DFT results

TaRh [Pmma], zirconium on the tantalum site (Zr_Ta) (site 1 of 2), 1 out of 12 | PBEsol | substitution energy -0.20 eV
ZrCoSiGe [R3m] | BEEF-vdW | density of states within about 0.4 eV of the Fermi level 0.586 states/eV per atom